DFT results

crystal & space group & case & theory & remark & result \\
\hline
AlAgGeO4 & I-4, no. 82 & - & DFT (PBEsol) & - & calculated band gap 0.8 eV \\
CdMnSrP & P4/nmm, no. 129 & in the unit cell of SrMnZnP & PBEsol+DMFT & - & maximum dynamically screened moment of a d shell in the paramagnetic state 1.941 μB; maximum equal-time d-shell moment 2.628 μB \\
AgBaN & C2/c, no. 15 & uniaxially strained by +2.4% along [010], zero transverse strain & PET-MAD-S 1.6 (machine-learned potential) & - & strain-induced change in total energy 3.368 meV atom⁻¹; σ_uniaxial (tensile > 0) 1.981 GPa \\
CuRu4Ta3 & Pmmm, no. 47 & -2% uniaxial strain parallel to [001] & DFT (PBEsol) & - & mean atomic volume 15 Å3/atom \\
Ag7Zr6F31 & R-3 & +1% uniaxial strain along [11-20] & hybrid DFT (HSE06) & - & calculated band gap 4.9 eV \\
ReNb8 & I4/mmm, no. 139 & - & DFT (PBEsol) & - & bulk modulus B 201 GPa \\
Ga8As3Sb5 & P3m1 & +1.5% shear strain between [11-20] and [1-100] & DFT (PBEsol) & - & calculated band gap 0.0 eV \\
SnCd4S5 & R-3m, no. 166 & - & DFT (r2SCAN) & - & mean atomic volume 21 Å3/atom \\
Pd2AuCuSn4 & P-3m1 & - & DFT (r2SCAN) & - & calculated band gap 0.0 eV \\
Zr5TaGe4 & P4/m & +2% biaxial strain in the (001) plane & DFT (PBEsol) & - & mean atomic volume 19 Å3/atom \\
SnSi8C & R3m, no. 160 & -1.6% uniaxial strain parallel to [11-20] & hybrid DFT (HSE06) & - & calculated band gap 0.0 eV \\
BiY2Te & P4/mmm, no. 123 & - & DFT (r2SCAN) & - & mean atomic volume 30 Å3/atom \\
Co4Ir3 & R3m, no. 160 & +1% uniaxial strain parallel to [1-100] & DFT (PBEsol) & - & mean lateral strain ε_lat -0.237 % \\
Ni8As2P & C2/m, no. 12 & - & MACE-MPA-0 (machine-learned potential) & - & bulk modulus B 180 GPa \\
TiTaNi5Pt & Pmm2 & - & PET-OMat-S (machine-learned potential) & - & Hill-averaged shear modulus G_H 81.69 GPa; Young's modulus (Voigt–Reuss–Hill average) 216.1 GPa; Poisson's ratio (Voigt–Reuss–Hill average) 0.323; longitudinal sound velocity v_l (polycrystalline) 5.158 km s⁻¹; polycrystalline shear wave velocity 2.638 km s⁻¹; θ_D from elastic constants 377.3 K \\
Ni3Cu5 & P4mm & - & DFT (PBEsol) & - & formation energy per atom 0.0 eV atom⁻¹ \\
AgMo & Pmma, no. 51 & - & TM & - & electronic density of states near the Fermi level (within about 0.2 eV) 0.814 states/eV per atom; mean Fermi velocity ⟨v_F⟩ 3.861 10⁵ m/s \\
RbSbTe2 & R3m, no. 160 & - & hybrid DFT (HSE06) & - & calculated band gap 1.0 eV \\
AuPdTi & I4mm, no. 107 & -3% uniaxial strain parallel to [110] & hybrid DFT (HSE06) & - & electronic density of states near the Fermi level (within about 0.2 eV) 0.312 states/eV per atom; mean Fermi velocity ⟨v_F⟩ 5.657 10⁵ m/s \\
C12H9NOS2 & P21/c & at 2 GPa & HSE06+D3(BJ) & - & calculated band gap 3.3 eV \\
Nb3TiCN3 & P3m1, no. 156 & - & DFT (PBEsol) & - & mean atomic volume 11 Å3/atom \\
In3Ra2BaSi3H3 & R3, no. 146 & - & revPBE0 & - & calculated minimum direct energy gap 1.990 eV \\
Ta3VC3Si & R3m, no. 160 & in the unit cell of ZrTa3C3Si & DFT (r2SCAN) & - & electronic density of states near the Fermi level (within about 0.2 eV) 0.573 states/eV per atom \\
TiS2 & - & sheet, ε_biax = +1% in plane & DFT (r2SCAN) & without LO-TO splitting & ω_max(Γ) 385 cm-1 \\